{"compound": "trigonal HfSiO4", "space_group": "#164", "system": "at 1 gigapascals", "method": "PBE", "volumetric change [%]": -1.033}
{"compound": "SnSi3O8", "space_group": "C2", "method": "LDA", "B_0 [GPa]": 27}
{"compound": "monoclinic SnReTe4", "space_group": "#10", "method": "WC", "electronic DOS in a window of about ±0.2 eV centered on the Fermi energy [states/eV per atom]": 0.541}
{"compound": "trigonal Pb2SnI6", "space_group": "#156", "system": "ε_biax = +4.5% in the (0001) plane", "method": "rev-vdW-DF2", "atomic volume [Å³ per atom]": 43.6}
{"compound": "YTe3", "system": "free-standing 2D crystal", "method": "PBE", "electronic DOS in a window of about ±0.2 eV centered on the Fermi energy [states/eV per atom]": 0.242}
{"compound": "trigonal In2AlSb3", "space_group": "#164", "method": "PBEsol", "atomic volume [Å³ per atom]": 26.0}
{"compound": "hexagonal LiMgPt4", "space_group": "#174", "system": "ε_biax = +1.2% in the (0001) plane", "method": "MACE-MPA-0 (machine-learned potential)", "atomic volume [Å³ per atom]": 15.4}
{"compound": "LiLa2RuO6", "space_group": "P21/c", "method": "HSE06@PBE", "calculated E_g [eV]": 2.22}